Relaxed structures from a DFT study of Ru on Cd's site in Mg3CdTe4 (P-43m)

They can include metastable forms and reference structures, such as a clean host or a free molecule. Learned potentials proposed many of the starting structures, and made any amorphous part.

A periodic cell (Cd5Mg18RuTe24, net moment 2 μB), relaxed in r2SCAN+rVV10:
48
Lattice="6.4584 -6.4584 6.4584 6.4584 -6.4584 -6.4584 6.4584 12.9167 0" pbc="T T T"
Ru 6.457 -6.458 -6.454
Te 8.051 -4.859 -5.042
Te 11.315 4.867 -5.043
Te 11.303 -1.612 -4.828
Te 8.067 1.615 -4.828
Mg 9.643 -6.465 -3.343
Mg 6.461 -3.267 -3.334
Mg 12.908 3.269 -3.338
Mg 9.725 6.469 -3.341
Mg 9.685 0.002 -3.229
Te 4.85 -4.849 -1.687
Te 11.219 -4.849 -1.68
Te 8.094 -1.693 -1.682
Te 11.279 1.695 -1.681
Te 8.151 4.849 -1.681
Te 14.521 4.849 -1.691
Te 14.497 -1.641 -1.62
Te 4.875 1.639 -1.616
Te 1.603 -1.6 -1.401
Te 17.77 1.598 -1.396
Cd 12.851 -6.456 -0.003
Mg 3.299 -3.294 0.027
Mg 9.664 -3.262 0.012
Mg 16.094 -3.278 -0.039
Cd 6.486 -0.058 -0.005
Cd 12.888 0.055 -0.008
Mg 3.278 3.279 -0.039
Mg 9.706 3.264 0.011
Mg 16.072 3.295 0.028
Cd 6.522 6.454 -0.001
Cd 12.916 6.457 0.01
Te 11.274 -1.635 1.611
Te 8.096 1.638 1.611
Te 11.216 -8.055 1.679
Te 8.079 -4.848 1.69
Te 4.874 -1.693 1.673
Te 14.495 1.695 1.669
Te 11.292 4.848 1.69
Te 8.156 8.057 1.679
Mg 12.931 -3.208 3.221
Mg 9.685 0.002 3.207
Mg 6.437 3.209 3.22
Mg 6.456 -3.285 3.345
Mg 12.914 3.283 3.344
Mg 9.646 -6.455 3.353
Mg 9.726 6.457 3.353
Te 8.087 -1.598 4.834
Te 11.285 1.598 4.837

A periodic cell (Cd5Mg18RuTe24, net moment 4 μB), relaxed in r2SCAN+rVV10:
48
Lattice="6.4584 -6.4584 6.4584 6.4584 -6.4584 -6.4584 6.4584 12.9167 0" pbc="T T T"
Ru 6.454 -6.456 -6.456
Te 8.03 -4.891 -4.866
Te 11.34 4.892 -4.866
Te 11.278 -1.647 -4.829
Te 8.094 1.648 -4.829
Mg 6.451 -3.237 -3.251
Mg 12.918 3.238 -3.251
Mg 9.676 -6.467 -3.248
Mg 12.915 -3.232 -3.226
Mg 9.686 0.001 -3.242
Mg 9.694 6.47 -3.248
Te 8.095 -1.645 -1.652
Te 4.816 -4.814 -1.634
Te 11.262 -4.825 -1.647
Te 14.543 -1.631 -1.625
Te 4.829 1.631 -1.623
Te 11.277 1.645 -1.65
Te 8.111 4.824 -1.649
Te 14.556 4.813 -1.637
Mg 9.699 -9.7 -0.001
Cd 6.458 -6.46 -0.004
Cd 12.901 -6.447 -0.001
Mg 9.682 -3.229 0.002
Mg 16.16 -3.211 0.004
Cd 6.467 -0.019 -0.002
Cd 12.908 0.017 -0.001
Mg 3.212 3.211 0.004
Mg 9.689 3.23 0.002
Cd 6.473 6.445 -0.002
Mg 9.671 9.702 -0.003
Te 11.267 -8.082 1.639
Te 8.088 -4.825 1.638
Te 4.829 -1.649 1.64
Te 11.279 -1.629 1.632
Te 8.091 1.631 1.633
Te 14.54 1.652 1.641
Te 11.282 4.828 1.638
Te 8.103 8.085 1.637
Mg 6.46 -3.238 3.25
Mg 12.913 -3.226 3.231
Mg 9.686 0.002 3.235
Mg 9.696 6.458 3.249
Mg 9.674 -6.455 3.251
Mg 12.909 3.241 3.251
Te 8.089 -1.627 4.836
Te 11.284 1.627 4.838
Te 8.026 -8.028 4.874
Te 11.341 8.032 4.872

A periodic cell (Cd5Mg18RuTe24, charge +2), relaxed in r2SCAN+rVV10 with forces of up to 0.15 eV/Å left:
48
Lattice="6.4584 -6.4584 6.4584 6.4584 -6.4584 -6.4584 6.4584 12.9167 0" pbc="T T T"
Te 7.914 -5.002 -5.008
Te 11.427 4.975 -4.991
Te 11.249 -1.69 -4.844
Te 8.102 1.667 -4.841
Mg 9.679 -0.011 -3.275
Mg 9.696 -6.546 -3.24
Mg 6.371 -3.224 -3.245
Mg 12.97 3.197 -3.238
Mg 9.657 6.52 -3.231
Te 11.22 -4.829 -1.688
Te 8.098 -1.692 -1.711
Te 11.262 1.655 -1.697
Te 8.132 4.809 -1.675
Te 14.498 -1.624 -1.626
Te 4.865 1.603 -1.619
Te 14.556 4.791 -1.638
Te 11.257 8.102 -1.629
Te 17.883 1.475 -1.472
Te 7.925 11.444 -1.46
Mg 16.113 -3.245 -0.084
Mg 3.242 3.226 -0.093
Cd 12.881 -6.39 -0.013
Mg 9.687 -3.222 -0.016
Cd 6.515 -0.062 -0.02
Cd 12.861 0.03 -0.006
Ru 19.348 -0.007 0.002
Mg 9.674 3.198 -0.013
Cd 6.47 6.378 -0.004
Cd 12.912 6.446 -0.005
Mg 9.672 -9.674 0.066
Mg 9.683 9.657 0.065
Te 11.248 -8.05 1.645
Te 8.083 -4.831 1.61
Te 4.847 -1.682 1.645
Te 11.269 -1.633 1.626
Te 8.09 1.608 1.625
Te 11.275 4.814 1.609
Te 8.104 8.039 1.649
Te 14.51 1.669 1.654
Mg 9.68 -6.38 3.239
Mg 6.534 -3.233 3.238
Mg 12.91 -3.219 3.213
Mg 9.682 -0.009 3.227
Mg 6.448 3.202 3.206
Mg 12.824 3.224 3.246
Mg 9.68 6.367 3.234
Te 8.062 -1.609 4.855
Te 11.295 1.594 4.857

A periodic cell (Cd5Mg18RuTe24, charge +2, net moment 2 μB), relaxed in r2SCAN+rVV10:
48
Lattice="6.4584 -6.4584 6.4584 6.4584 -6.4584 -6.4584 6.4584 12.9167 0" pbc="T T T"
Te 7.967 -5.057 -5.016
Te 11.374 5.05 -5.005
Te 11.259 -1.682 -4.833
Te 8.095 1.662 -4.835
Mg 9.764 -6.564 -3.259
Mg 6.409 -3.264 -3.309
Mg 9.678 -0.009 -3.265
Mg 12.936 3.245 -3.309
Mg 9.581 6.555 -3.251
Te 11.229 -4.839 -1.675
Te 8.102 -1.723 -1.727
Te 11.255 1.7 -1.722
Te 8.125 4.819 -1.67
Te 14.521 4.834 -1.693
Te 11.296 8.06 -1.683
Te 14.453 -1.607 -1.621
Te 4.907 1.582 -1.616
Te 1.614 -1.53 -1.437
Te 17.753 1.514 -1.417
Mg 16.063 -3.232 -0.088
Mg 3.296 3.214 -0.092
Cd 12.896 -6.411 -0.016
Mg 9.664 -3.249 0.002
Cd 6.55 -0.088 -0.011
Cd 12.807 0.055 -0.013
Mg 9.689 3.226 0.006
Cd 6.467 6.391 -0.006
Cd 12.91 6.442 0.005
Mg 3.342 -3.308 0.055
Mg 16.011 3.291 0.061
Te 11.255 -8.09 1.607
Te 11.245 -1.633 1.626
Te 8.107 1.609 1.626
Te 8.102 8.079 1.612
Te 8.086 -4.872 1.66
Te 4.919 -1.728 1.666
Te 14.427 1.71 1.662
Te 11.267 4.854 1.663
Mg 9.753 -6.415 3.235
Mg 12.909 -3.21 3.209
Mg 9.68 -0.008 3.247
Mg 6.447 3.189 3.206
Mg 9.61 6.403 3.242
Mg 6.526 -3.301 3.316
Mg 12.829 3.281 3.317
Te 8.083 -1.641 4.872
Te 11.277 1.62 4.88
Ru 12.909 6.44 6.38

A periodic cell (Cd5Mg18RuTe24, charge +4, net moment 2 μB), relaxed in r2SCAN+rVV10:
48
Lattice="6.4584 -6.4584 6.4584 6.4584 -6.4584 -6.4584 6.4584 12.9167 0" pbc="T T T"
Ru 12.907 6.466 -6.434
Te 7.915 -4.995 -4.993
Te 11.449 5.003 -4.992
Te 11.293 -1.67 -4.817
Te 8.079 1.672 -4.816
Mg 9.687 0.003 -3.295
Mg 9.779 -6.533 -3.196
Mg 6.368 -3.155 -3.198
Mg 12.999 3.157 -3.195
Mg 9.595 6.543 -3.195
Te 8.1 -8.09 -1.67
Te 11.249 -4.787 -1.663
Te 8.141 -1.671 -1.694
Te 11.237 1.669 -1.688
Te 8.126 4.786 -1.673
Te 11.277 8.093 -1.658
Te 14.519 -1.575 -1.584
Te 4.86 1.574 -1.578
Te 11.465 -11.464 -1.445
Te 7.888 11.47 -1.434
Mg 16.059 -3.284 -0.088
Mg 3.314 3.281 -0.089
Cd 6.462 -6.462 -0.028
Cd 12.883 -6.364 -0.004
Mg 9.691 -3.214 0.01
Cd 6.58 -0.034 -0.012
Cd 12.797 0.024 -0.013
Mg 9.677 3.214 0.007
Cd 6.499 6.359 -0.004
Mg 3.303 -3.296 0.092
Mg 16.07 3.3 0.092
Te 11.264 -8.052 1.626
Te 8.069 -4.844 1.619
Te 4.871 -1.642 1.625
Te 14.495 1.646 1.622
Te 11.303 4.845 1.615
Te 8.103 8.064 1.624
Te 11.254 -1.624 1.662
Te 8.118 1.623 1.663
Mg 9.733 -6.35 3.193
Mg 6.58 -3.167 3.191
Mg 12.884 -3.231 3.23
Mg 6.481 3.227 3.229
Mg 12.784 3.162 3.192
Mg 9.636 6.353 3.181
Mg 9.686 0 3.268
Te 8.054 -1.614 4.902
Te 11.317 1.607 4.907

A periodic cell (Cd5Mg18RuTe24, charge -2, net moment 2 μB), relaxed in r2SCAN+rVV10:
48
Lattice="6.4584 -6.4584 6.4584 6.4584 -6.4584 -6.4584 6.4584 12.9167 0" pbc="T T T"
Te 7.946 -4.947 -4.929
Te 11.411 4.954 -4.926
Te 11.267 -1.648 -4.832
Te 8.101 1.65 -4.832
Mg 9.605 -6.413 -3.304
Mg 6.484 -3.299 -3.292
Mg 12.888 3.309 -3.297
Mg 9.759 6.422 -3.298
Mg 12.902 -3.229 -3.219
Mg 9.688 0.005 -3.228
Mg 6.462 3.228 -3.218
Te 8.104 -8.099 -1.637
Te 11.264 -4.843 -1.644
Te 8.086 -1.645 -1.649
Te 14.559 -1.646 -1.633
Te 4.81 1.645 -1.628
Te 11.293 1.653 -1.649
Te 8.106 4.84 -1.646
Te 11.27 8.102 -1.634
Te 8.063 11.308 -1.554
Te 11.327 -11.324 -1.534
Cd 12.905 -6.487 0.009
Mg 9.667 -3.251 0.006
Mg 3.21 -3.202 -0.025
Cd 6.432 -0.02 -0.004
Cd 12.943 0.019 -0.005
Mg 16.165 3.2 -0.031
Mg 9.705 3.253 0.006
Cd 6.469 6.483 0.009
Cd 12.915 6.457 -0.032
Mg 16.22 -3.143 0.077
Mg 3.146 3.144 0.077
Te 11.279 -1.633 1.628
Te 8.09 1.638 1.627
Te 11.266 -8.095 1.654
Te 8.085 -4.832 1.66
Te 4.824 -1.638 1.655
Te 14.545 1.644 1.654
Te 11.281 4.839 1.663
Te 8.104 8.096 1.656
Mg 9.684 0.001 3.245
Mg 9.642 -6.515 3.288
Mg 6.401 -3.279 3.288
Mg 12.959 3.277 3.284
Mg 9.731 6.523 3.297
Te 8.104 -1.652 4.828
Te 11.266 1.652 4.832
Ru 12.926 6.44 6.33

A periodic cell (Cd5Mg18RuTe24, charge -4), relaxed in r2SCAN+rVV10 with forces of up to 0.12 eV/Å left:
48
Lattice="6.4584 -6.4584 6.4584 6.4584 -6.4584 -6.4584 6.4584 12.9167 0" pbc="T T T"
Te 7.73 -5.13 -5.012
Te 11.158 -1.713 -4.816
Te 11.272 4.767 -4.505
Mg 9.518 -6.363 -3.306
Mg 6.478 -3.36 -3.304
Mg 9.606 0.066 -3.28
Mg 6.5 3.127 -3.239
Mg 12.977 3.25 -3.111
Mg 9.727 6.472 -3.13
Te 8.071 -1.662 -1.677
Te 14.596 -1.662 -1.713
Te 11.264 -4.859 -1.649
Te 4.74 1.626 -1.639
Te 11.299 1.55 -1.585
Te 8.022 4.817 -1.585
Te 8.219 -8.126 -1.543
Te 4.739 -4.685 -1.545
Mg 9.891 -9.822 -0.09
Cd 12.87 6.444 -0.06
Mg 9.67 -3.253 -0.01
Ru 19.027 -0.406 -0.018
Cd 6.363 -0.062 -0.039
Cd 12.988 -0.101 0.006
Mg 9.694 3.223 -0.012
Cd 6.341 6.472 0.034
Mg 9.495 9.859 -0.032
Cd 12.975 -6.415 0.123
Mg 3.007 3.044 0.116
Te 14.658 -4.688 1.541
Te 8.067 -4.798 1.65
Te 8.058 1.59 1.599
Te 14.646 1.571 1.573
Te 8.038 8.116 1.631
Te 11.282 -8.111 1.662
Te 11.273 -1.685 1.661
Te 4.743 -1.612 1.676
Te 11.261 4.783 1.662
Mg 9.659 -0.025 3.247
Mg 6.441 3.22 3.22
Mg 13.062 3.195 3.17
Mg 9.704 6.573 3.22
Mg 9.573 -6.56 3.264
Mg 6.328 -3.296 3.294
Te 11.296 1.646 4.718
Te 8.054 -1.665 4.84
Te 14.321 4.939 4.876
Te 11.448 7.848 4.909
Mg 10.833 4.308 5.714

A periodic cell (Cd5Mg18RuTe24, charge -3, net moment 1 μB), relaxed in r2SCAN+rVV10 with forces of up to 0.13 eV/Å left:
48
Lattice="6.4584 -6.4584 6.4584 6.4584 -6.4584 -6.4584 6.4584 12.9167 0" pbc="T T T"
Te 7.773 -5.124 -5.014
Te 11.167 -1.686 -4.821
Te 11.22 4.784 -4.504
Mg 9.532 -6.365 -3.289
Mg 6.497 -3.367 -3.304
Mg 9.594 0.069 -3.28
Mg 6.505 3.121 -3.247
Mg 12.933 3.25 -3.117
Mg 9.692 6.474 -3.102
Te 8.06 -1.657 -1.666
Te 14.596 -1.663 -1.714
Te 11.272 -4.858 -1.644
Te 11.293 1.541 -1.579
Te 4.756 1.623 -1.634
Te 8.006 4.813 -1.566
Te 8.174 -8.112 -1.542
Te 4.78 -4.727 -1.536
Mg 9.856 -9.809 -0.062
Mg 9.681 -3.241 -0.022
Ru 19.033 -0.411 -0.022
Cd 6.367 -0.059 -0.028
Cd 12.985 -0.11 0.003
Mg 9.684 3.208 -0.017
Cd 12.884 6.445 -0.014
Cd 6.339 6.473 0.03
Mg 9.531 9.837 -0.031
Cd 12.98 -6.412 0.121
Mg 3.031 3.063 0.102
Te 14.66 -4.692 1.526
Te 8.08 -4.812 1.628
Te 8.056 1.583 1.604
Te 14.628 1.568 1.585
Te 11.259 4.795 1.636
Te 8.021 8.131 1.618
Te 11.296 -8.118 1.657
Te 11.279 -1.684 1.659
Te 4.754 -1.623 1.687
Mg 9.661 -0.027 3.246
Mg 6.44 3.223 3.214
Mg 13.036 3.194 3.167
Mg 9.683 6.567 3.205
Mg 9.606 -6.547 3.252
Mg 6.365 -3.3 3.285
Te 11.291 1.642 4.736
Te 8.056 -1.662 4.842
Te 14.366 4.919 4.846
Te 11.411 7.885 4.888
Mg 10.817 4.304 5.722

A periodic cell (Cd5Mg18RuTe24, charge -1, net moment 3 μB), relaxed in r2SCAN+rVV10:
48
Lattice="6.4584 -6.4584 6.4584 6.4584 -6.4584 -6.4584 6.4584 12.9167 0" pbc="T T T"
Te 8.027 -4.888 -4.889
Te 11.342 4.89 -4.889
Te 11.279 -1.633 -4.833
Te 8.088 1.64 -4.832
Mg 9.638 -6.442 -3.271
Mg 6.476 -3.27 -3.273
Mg 12.893 3.273 -3.273
Mg 9.732 6.447 -3.272
Mg 12.906 -3.229 -3.227
Mg 9.683 0.004 -3.234
Mg 6.456 3.231 -3.225
Te 11.342 -11.344 -1.56
Te 4.822 -4.817 -1.632
Te 11.262 -4.833 -1.645
Te 1.577 -1.579 -1.563
Te 8.086 -1.642 -1.647
Te 14.552 -1.641 -1.638
Te 4.818 1.638 -1.631
Te 11.283 1.644 -1.646
Te 8.107 4.834 -1.649
Te 14.554 4.814 -1.633
Mg 9.716 -9.718 -0.025
Cd 6.46 -6.461 -0.007
Cd 12.899 -6.47 -0.001
Mg 3.202 -3.203 -0.024
Mg 9.674 -3.237 0.001
Mg 16.179 -3.194 0.031
Cd 6.441 -0.02 0
Cd 12.932 0.017 -0.007
Mg 3.19 3.195 0.032
Mg 9.694 3.242 0.001
Cd 6.476 6.47 0.001
Ru 6.461 12.912 -0.002
Te 11.268 -8.091 1.645
Te 8.088 -4.826 1.645
Te 4.822 -1.648 1.649
Te 11.281 -1.628 1.625
Te 8.087 1.635 1.627
Te 14.548 1.647 1.645
Te 11.282 4.83 1.647
Te 8.104 8.093 1.646
Mg 9.686 0.003 3.234
Mg 9.649 -6.492 3.27
Mg 6.423 -3.268 3.271
Mg 12.948 3.267 3.269
Mg 9.722 6.495 3.272
Te 8.092 -1.635 4.825
Te 11.281 1.637 4.827

A periodic cell (Cd5Mg18RuTe24, charge +1, net moment 1 μB), relaxed in r2SCAN+rVV10:
48
Lattice="6.4584 -6.4584 6.4584 6.4584 -6.4584 -6.4584 6.4584 12.9167 0" pbc="T T T"
Te 7.926 -5.014 -5.02
Te 11.43 5.025 -5.015
Te 11.259 -1.672 -4.84
Te 8.111 1.673 -4.839
Mg 9.674 -6.517 -3.288
Mg 6.418 -3.263 -3.301
Mg 9.686 0.001 -3.255
Mg 12.947 3.266 -3.304
Mg 9.691 6.524 -3.283
Te 11.219 -4.841 -1.683
Te 8.1 -1.701 -1.708
Te 11.275 1.699 -1.706
Te 8.152 4.837 -1.683
Te 14.531 4.834 -1.654
Te 4.842 -4.835 -1.649
Te 14.491 -1.626 -1.613
Te 4.883 1.624 -1.607
Te 1.634 -1.595 -1.423
Te 17.738 1.595 -1.412
Cd 6.459 -6.46 0.02
Cd 12.888 -6.407 -0.006
Mg 9.669 -3.247 0.006
Mg 16.144 -3.201 -0.046
Cd 6.514 -0.067 -0.009
Cd 12.863 0.062 -0.01
Mg 3.227 3.201 -0.047
Mg 9.704 3.246 0.007
Cd 6.489 6.404 -0.004
Mg 3.313 -3.307 0.077
Mg 16.059 3.311 0.08
Te 11.267 -1.625 1.616
Te 8.103 1.627 1.618
Te 11.254 -8.045 1.66
Te 8.085 -4.844 1.681
Te 4.886 -1.692 1.678
Te 14.483 1.696 1.675
Te 11.286 4.847 1.68
Te 8.118 8.051 1.66
Mg 12.923 -3.205 3.215
Mg 9.686 0.001 3.23
Mg 6.444 3.205 3.215
Mg 9.694 -6.424 3.301
Mg 6.49 -3.271 3.326
Mg 12.879 3.271 3.324
Mg 9.68 6.429 3.302
Te 8.086 -1.612 4.861
Te 11.287 1.611 4.864
Ru 12.915 6.455 6.323

A periodic cell (Cd5Mg18RuTe24, charge +1, net moment 3 μB), relaxed in r2SCAN+rVV10:
48
Lattice="6.4584 -6.4584 6.4584 6.4584 -6.4584 -6.4584 6.4584 12.9167 0" pbc="T T T"
Ru 6.455 -6.456 -6.449
Te 8.043 -4.867 -5.04
Te 11.322 4.875 -5.042
Te 11.311 -1.618 -4.812
Te 8.06 1.619 -4.813
Mg 9.687 -6.489 -3.33
Mg 6.438 -3.228 -3.321
Mg 12.93 3.231 -3.325
Mg 9.683 6.493 -3.327
Mg 9.686 0.002 -3.231
Te 4.855 -4.853 -1.706
Te 11.218 -4.842 -1.684
Te 8.101 -1.698 -1.686
Te 11.273 1.7 -1.686
Te 8.154 4.841 -1.685
Te 14.519 4.852 -1.711
Te 14.491 -1.632 -1.604
Te 4.882 1.631 -1.6
Te 17.78 1.593 -1.4
Te 8.045 11.326 -1.404
Mg 16.058 -3.307 -0.058
Mg 3.314 3.308 -0.057
Cd 6.459 -6.46 0.005
Cd 12.849 -6.433 -0.001
Mg 3.331 -3.321 0.037
Mg 9.668 -3.259 0.014
Cd 6.517 -0.056 -0.003
Cd 12.857 0.054 -0.006
Mg 9.704 3.259 0.013
Mg 16.038 3.325 0.042
Cd 6.524 6.43 -0.001
Te 11.266 -1.635 1.618
Te 8.105 1.637 1.618
Te 11.207 -8.048 1.669
Te 8.076 -4.851 1.685
Te 4.887 -1.701 1.66
Te 14.482 1.701 1.659
Te 11.295 4.852 1.683
Te 8.164 8.051 1.666
Mg 12.919 -3.204 3.225
Mg 9.686 0.001 3.215
Mg 6.451 3.204 3.225
Mg 9.669 -6.42 3.336
Mg 6.497 -3.257 3.329
Mg 12.873 3.256 3.328
Mg 9.702 6.422 3.333
Te 8.087 -1.591 4.857
Te 11.286 1.59 4.859

A periodic cell (Cd5Mg18RuTe24, charge +3, net moment 1 μB), relaxed in r2SCAN+rVV10:
48
Lattice="6.4584 -6.4584 6.4584 6.4584 -6.4584 -6.4584 6.4584 12.9167 0" pbc="T T T"
Te 7.9 -4.995 -5.001
Te 11.449 4.982 -4.997
Te 11.265 -1.683 -4.834
Te 8.091 1.663 -4.831
Mg 9.679 -0.01 -3.282
Mg 9.743 -6.547 -3.224
Mg 6.365 -3.19 -3.221
Mg 12.984 3.168 -3.22
Mg 9.613 6.535 -3.22
Te 11.228 -4.815 -1.676
Te 8.112 -1.686 -1.703
Te 11.249 1.659 -1.697
Te 8.131 4.794 -1.678
Te 14.554 4.808 -1.663
Te 14.489 -1.609 -1.615
Te 4.873 1.588 -1.61
Te 11.265 8.087 -1.65
Mg 16.07 -3.271 -0.101
Mg 3.288 3.25 -0.103
Cd 12.879 -6.383 -0.01
Mg 9.686 -3.22 -0.005
Cd 6.542 -0.052 -0.016
Cd 12.823 0.024 -0.011
Ru 19.356 -0.002 0.007
Mg 9.668 3.194 -0.006
Cd 6.482 6.361 -0.01
Cd 12.911 6.441 -0.016
Mg 16.088 3.265 0.075
Mg 9.726 9.634 0.074
Te 11.252 -8.06 1.629
Te 8.075 -4.85 1.614
Te 4.86 -1.674 1.631
Te 11.259 -1.634 1.641
Te 8.097 1.61 1.642
Te 14.491 1.66 1.635
Te 11.278 4.828 1.611
Te 8.1 8.049 1.626
Mg 9.713 -6.367 3.216
Mg 6.56 -3.208 3.214
Mg 12.9 -3.224 3.211
Mg 9.68 -0.011 3.239
Mg 6.456 3.204 3.21
Mg 12.793 3.191 3.219
Mg 9.641 6.351 3.209
Te 8.058 -1.617 4.879
Te 11.298 1.594 4.881
Te 14.343 4.989 4.997
Te 11.455 7.918 4.986

A periodic cell (Cd5Mg18RuTe24, charge +3, net moment 3 μB), relaxed in r2SCAN+rVV10:
48
Lattice="6.4584 -6.4584 6.4584 6.4584 -6.4584 -6.4584 6.4584 12.9167 0" pbc="T T T"
Te 7.913 -5.034 -5.025
Te 11.425 5.038 -5.023
Te 11.264 -1.684 -4.825
Te 8.09 1.663 -4.826
Mg 6.369 -3.197 -3.259
Mg 9.675 -0.01 -3.276
Mg 12.974 3.18 -3.264
Mg 9.762 -6.549 -3.245
Mg 9.584 6.537 -3.234
Te 11.228 -4.816 -1.685
Te 8.11 -1.707 -1.717
Te 11.244 1.682 -1.716
Te 8.122 4.792 -1.683
Te 14.517 4.845 -1.705
Te 11.299 8.048 -1.692
Te 14.494 -1.593 -1.602
Te 4.87 1.568 -1.599
Te 1.594 -1.566 -1.384
Te 17.765 1.554 -1.375
Mg 16.059 -3.278 -0.1
Mg 3.3 3.256 -0.105
Cd 12.884 -6.377 -0.017
Mg 9.667 -3.244 0.002
Cd 6.565 -0.062 -0.011
Cd 12.796 0.033 -0.016
Mg 9.687 3.222 0.003
Cd 6.481 6.356 -0.006
Cd 12.912 6.442 -0.006
Mg 15.997 3.344 0.08
Mg 9.816 9.557 0.074
Te 11.248 -8.055 1.613
Te 8.067 -4.861 1.646
Te 4.888 -1.694 1.637
Te 11.241 -1.638 1.635
Te 8.115 1.616 1.637
Te 14.462 1.676 1.636
Te 11.29 4.84 1.648
Te 8.111 8.045 1.618
Mg 9.719 -6.394 3.222
Mg 12.883 -3.229 3.214
Mg 9.682 -0.009 3.247
Mg 6.467 3.206 3.214
Mg 9.642 6.376 3.223
Mg 6.54 -3.233 3.25
Mg 12.816 3.211 3.256
Te 8.056 -1.626 4.88
Te 11.304 1.602 4.891
Ru 12.906 6.449 6.359

A periodic cell (Cd5Mg18RuTe24, charge -2, net moment 2 μB), relaxed in r2SCAN+rVV10 with forces of up to 0.11 eV/Å left:
48
Lattice="6.4584 -6.4584 6.4584 6.4584 -6.4584 -6.4584 6.4584 12.9167 0" pbc="T T T"
Te 7.893 -5.022 -4.964
Te 11.21 -1.661 -4.799
Te 11.271 4.803 -4.584
Mg 9.583 -6.407 -3.263
Mg 6.478 -3.339 -3.281
Mg 9.579 0.065 -3.284
Mg 6.497 3.107 -3.258
Mg 12.909 -3.246 -3.225
Mg 12.911 3.22 -3.135
Mg 9.678 6.436 -3.138
Te 8.067 -1.671 -1.658
Te 14.611 -1.672 -1.682
Te 8.132 -8.111 -1.559
Te 11.265 -4.857 -1.625
Te 4.799 -4.795 -1.56
Te 4.769 1.605 -1.617
Te 11.271 1.551 -1.587
Te 8.017 4.797 -1.586
Ru 19.115 -0.266 -0.056
Mg 9.797 -9.757 -0.033
Mg 9.678 -3.241 0.002
Cd 6.386 -0.08 -0.011
Cd 12.955 -0.113 -0.012
Mg 9.667 3.197 -0.001
Cd 12.893 6.435 0.028
Cd 6.339 6.469 -0.012
Mg 9.595 9.773 -0.032
Cd 12.962 -6.396 0.147
Mg 3.113 3.137 0.08
Te 14.665 -4.686 1.524
Te 14.621 1.543 1.566
Te 8.047 1.579 1.614
Te 7.995 8.137 1.576
Te 11.267 -8.11 1.682
Te 8.078 -4.829 1.657
Te 4.775 -1.667 1.696
Te 11.27 -1.672 1.675
Te 11.25 4.788 1.656
Mg 12.996 3.112 3.13
Mg 9.588 6.538 3.143
Mg 9.591 -6.538 3.298
Mg 6.395 -3.308 3.314
Mg 9.649 -0.015 3.259
Te 11.251 1.681 4.776
Te 14.362 4.806 4.832
Te 11.279 7.911 4.839
Te 8.044 -1.649 4.868
Mg 10.877 4.403 5.644

A periodic cell (Cd11Mg36RuTe48, net moment 4 μB), relaxed in r2SCAN+rVV10:
96
Lattice="6.4584 12.9167 6.4584 6.4584 6.4584 -12.9167 -6.4584 12.9167 -6.4584" pbc="T T T"
Te 1.562 20.957 -17.807
Mg 0.002 16.163 -16.155
Mg 3.206 19.373 -16.164
Mg 3.231 25.833 -16.141
Te 4.819 14.554 -14.552
Te 4.808 21.005 -14.564
Te 1.635 17.742 -14.543
Te 4.822 27.474 -14.548
Ru 6.456 6.457 -12.913
Cd -0.002 12.917 -12.916
Mg 3.229 16.145 -12.91
Cd -0.002 19.375 -12.909
Cd 6.458 19.379 -12.915
Mg 3.226 22.602 -12.917
Te 4.828 11.275 -11.286
Te 1.635 14.55 -11.275
Te 8.096 14.553 -11.274
Te -1.638 17.74 -11.276
Te 4.824 17.741 -11.276
Te 1.635 21.01 -11.276
Te 4.825 24.195 -11.284
Te 8.093 27.471 -11.28
Mg 3.25 6.459 -9.705
Mg -0.004 9.689 -9.686
Mg 6.456 9.668 -9.697
Mg 3.234 12.91 -9.688
Mg -0.005 16.143 -9.682
Mg 6.462 16.148 -9.682
Mg 3.226 19.373 -9.681
Mg 6.459 22.602 -9.684
Mg 3.233 25.833 -9.69
Te 4.82 8.092 -8.087
Te 1.635 11.281 -8.092
Te 8.09 11.272 -8.103
Te -1.641 14.547 -8.091
Te 4.822 14.553 -8.093
Te 1.629 17.741 -8.086
Te 8.094 17.746 -8.088
Te 4.819 21.012 -8.089
Te 1.637 24.202 -8.094
Te 8.1 24.19 -8.087
Te 4.826 27.476 -8.104
Mg 3.231 3.231 -6.461
Cd -0.003 6.461 -6.46
Mg -3.246 9.706 -6.459
Mg 3.229 9.688 -6.454
Cd 0.002 12.917 -6.459
Cd 6.467 12.92 -6.461
Mg -3.246 16.124 -6.451
Mg 3.229 16.146 -6.455
Mg 9.702 16.166 -6.452
Cd 6.456 19.378 -6.455
Mg 3.223 22.605 -6.452
Mg 9.701 22.584 -6.459
Cd -0.008 19.375 -6.448
Te 11.35 17.791 -4.887
Te 1.635 8.091 -4.818
Te -1.636 11.286 -4.825
Te 4.83 11.285 -4.825
Te 1.636 14.551 -4.822
Te 8.105 14.56 -4.824
Te -1.648 17.73 -4.822
Te 4.82 17.745 -4.82
Te 1.628 21.016 -4.809
Te 8.091 21.009 -4.819
Te 4.809 24.205 -4.811
Mg -3.23 6.457 -3.229
Mg 3.223 6.451 -3.22
Mg -0.004 9.689 -3.23
Mg 6.458 9.687 -3.226
Mg 3.231 12.915 -3.23
Mg -0.005 16.142 -3.23
Mg 6.462 16.149 -3.233
Mg 3.224 19.375 -3.224
Mg -0.003 22.623 -3.215
Mg 3.205 25.832 -3.207
Te 1.628 4.814 -1.627
Te 4.819 8.092 -1.634
Te 1.635 11.282 -1.634
Te 4.825 14.556 -1.64
Te 1.631 17.735 -1.632
Te 8.103 17.748 -1.647
Te 4.811 21.019 -1.633
Te 1.563 24.25 -1.563
Cd 0 6.464 0.002
Mg 3.228 9.687 0.003
Cd 6.459 12.92 -0.003
Mg 3.231 16.143 0.003
Cd -0.001 19.377 0.001
Te 4.824 11.286 1.632
Te 8.097 14.551 1.631
Te 4.828 17.731 1.643
Te 1.648 14.547 1.65
Mg 6.458 16.126 3.241
Mg 3.251 12.916 3.252
Te 4.894 14.499 4.895
